1. polar orthorhombic (Pca21) ZrO2 with Er on 6.25% of the cation sites and compensating vacancies on 1.56% of the O sites, (001) film at +2% biaxial strain, one quasi-random Zr30Er2O63 cell, single domain, axis 1 the long one and 3 along the polarization as counted from fluorite: PBEsol (remark: not checked against measurements) 33 component of the piezoelectric stress tensor e -1.97 C/m2, 31 component of the piezoelectric stress tensor e -2.50 C/m2, 32 component of the piezoelectric stress tensor e -1.94 C/m2, 15 component of the piezoelectric stress tensor e -0.49 C/m2, 24 component of the piezoelectric stress tensor e 0.58 C/m2
2. wurtzite-type AlN with scandium substituted on 33.3% of the cation sites, (0001) film, equibiaxial strain -2%, one SQS realization (Al32Sc16N48), single polarization domain: r2SCAN (remark: not checked against measurements) 33 component of the piezoelectric stress tensor e 1.73 C/m2, 31 component of the piezoelectric stress tensor e -0.75 C/m2, 15 component of the piezoelectric stress tensor e -0.38 C/m2, effective e31 of a clamped film -1.63 C/m2
3. polar o-Hf0.5Zr0.5O2 with 6.25% of the cations replaced by Sn, Hf15Zr15Sn2O64 SQS (one configuration), (111) film, in-plane strain 0% biaxial, single domain, long axis labelled 1, polarization axis labelled 3 with its sense taken from the fluorite parent: r2SCAN (remark: not checked against measurements) 33 component of the piezoelectric stress tensor e -1.84 C/m2, 31 component of the piezoelectric stress tensor e -2.72 C/m2, 32 component of the piezoelectric stress tensor e -1.94 C/m2, 15 component of the piezoelectric stress tensor e -0.44 C/m2, 24 component of the piezoelectric stress tensor e 0.56 C/m2
4. wurtzite AlN co-doped with Ca (25% of cation sites) and Hf (25% of cation sites), cell and ions relaxed to zero stress, one Al24Ca12Hf12N48 SQS cell, single ferroelectric domain: PBEsol (remark: not checked against measurements) 33 component of the piezoelectric stress tensor e 2.68 C/m2, 31 component of the piezoelectric stress tensor e -0.63 C/m2, 15 component of the piezoelectric stress tensor e -0.29 C/m2, effective e31 of a clamped film -2.79 C/m2
5. Pca2₁ HfO2 with 6.25% Gd on cation sites, compensated by vacancies on 1.56% of O sites, Hf30Gd2O63 SQS (one configuration), (111) film, in-plane strain -2% biaxial, single domain, long axis labelled 1, polarization axis labelled 3 with its sense taken from the fluorite parent: r2SCAN (remark: not checked against measurements) 33 component of the piezoelectric stress tensor e -1.49 C/m2, 31 component of the piezoelectric stress tensor e -1.17 C/m2, 32 component of the piezoelectric stress tensor e -1.45 C/m2, 15 component of the piezoelectric stress tensor e -0.16 C/m2, 24 component of the piezoelectric stress tensor e 0.69 C/m2
6. ZrO2:(La,Nb) in the polar Pca2₁ phase, on 6.25% and 6.25% of cation sites respectively, Zr28La2Nb2O64 SQS (one configuration), (001) film, in-plane strain -2% biaxial, single domain, long axis labelled 1, polarization axis labelled 3 with its sense taken from the fluorite parent: r2SCAN+rVV10 (remark: not checked against measurements) 33 component of the piezoelectric stress tensor e -1.32 C/m2, 31 component of the piezoelectric stress tensor e -1.07 C/m2, 32 component of the piezoelectric stress tensor e -1.92 C/m2, 15 component of the piezoelectric stress tensor e -0.06 C/m2, 24 component of the piezoelectric stress tensor e 1.00 C/m2
7. wurtzite Al0.83Sc0.17N with In on 2.08% of the cation sites, stress-free, one quasi-random Al39Sc8InN48 cell, single domain: PBEsol (remark: not checked against measurements) 33 component of the piezoelectric stress tensor e 1.97 C/m2, 31 component of the piezoelectric stress tensor e -0.70 C/m2, 15 component of the piezoelectric stress tensor e -0.32 C/m2, effective e31 of a clamped film -1.61 C/m2
8. wurtzite AlN co-doped with Mg (4.17% of cation sites) and Sn (4.17% of cation sites), cell and ions relaxed to zero stress, one Al44Mg2Sn2N48 SQS cell, single ferroelectric domain: PBEsol (remark: not checked against measurements) 33 component of the piezoelectric stress tensor e 1.60 C/m2, 31 component of the piezoelectric stress tensor e -0.65 C/m2, 15 component of the piezoelectric stress tensor e -0.36 C/m2, effective e31 of a clamped film -1.15 C/m2